| crystal | space group | case | observed | theory | remark | IP [eV] |
|---|---|---|---|---|---|---|
| tin diselenide (SnSe<sub>2</sub>) | I-42d | (110) surface plane, 8.9-Å-thick slab | - | PW91 | - | 6.15 |
| MgHfTiO5 | C2/m | (001) surface, 10.1 Å film | - | DFT-r2SCAN | - | 5.91 |
| magnesium orthostannate (Mg<sub>2</sub>SnO<sub>4</sub>) | Pbam | (100) surface plane, 7.8-Å-thick slab | - | DFT-r2SCAN | - | 6.82 |
| HfSnSe4 | C2/m | sheet, 2 layers | - | DFT (LDA) | - | 5.92 |
| thortveitite-type cadmium pyrovanadate | - | (110) surface plane, 5.4-Å-thick slab | - | DFT-PBEsol | - | 7.33 |
| ordered Sn<sub>0.5</sub>Ge<sub>0.5</sub>Se<sub>2</sub> | - | freestanding sheet | - | DFT-PBE | - | 5.81 |
| hafnium oxide (HfO<sub>2</sub>) | - | film, in (100) orientation,, thickness ≈ 9 Å, Ti substituted for the outermost Hf | - | DFT-PBEsol | - | 5.89 |
| 4H-tin disulfide | - | freestanding sheet, 3L | SnS2 (P-3m1): ionisation energy = 6.44 eV (single crystal, 300 K, slight surface contamination, possible band bending, XPS) | PBEsol+D3(BJ) | doubtful | 6.51 |